Computed values

tetragonal Pt2Si, +2% strain applied along the [001] axis / rev-vdW-DF2 (remark: without LO-TO splitting) / highest optical phonon frequency at Γ: 332 cm-1
ZnSnSe3 (R-3) / SevenNet-0 (machine-learned potential) / incompressibility: 17 GPa
La3C (R-3m), fixed Y3C cell / PBEsol / average nearest-neighbor distance ⟨dNN⟩: 2.779 angstrom / d_avg (La site to first-shell neighbours): 3.244 angstrom
Ga2SbS (C2/m) / HISS / mean density of states in a window of roughly ±0.4 eV centred on EF: 0.292 states/eV per atom